At the DFT (r2SCAN) level, Cl$_{4}$Li$_{2}$Mg (Imma) shows a net magnetic moment μ of 0.00 μB/atom. According to DFT (r2SCAN), EuGa2Al2 (I4/mmm) has a formation energy per atom of -0.49 eV/atom. According to r²SCAN+rVV10, B$_{2}$Ir (I4/mmm) has a formation energy per atom of -0.02 eV/atom. At the DFT (r2SCAN) level, ScSn$_{2}$Sr$_{2}$ (P4/mbm) shows a V/N of 32.3 Å3/atom.